Computed values

At the rev-vdW-DF2 level, Zr2SSe2Te (P3m1) shows a density of states within about 0.4 eV of the Fermi energy of 0.476 states/eV per atom.
At the DFT-PBE level, Ni₃Co₄Fe₇ (P4/mmm) (ε_[001] = +1%, uniaxial) shows a V/N of 11.5 Å^3/atom.